Simulation summary

GGA-PBEsol gives Al₇As₄Sb₃ (Imm2) a cell parameter a of 4.161 Å, a b lattice parameter of 29.14 Å and a unit cell dimension c of 5.864 Å.
HSE predicts that the ScPtAgZn(110) surface (F4̄3m) (6.8 Å thick film) (remark: doubtful: it includes the strain energy of another functional's geometry) has a γ_surf of 1.14 J m-2.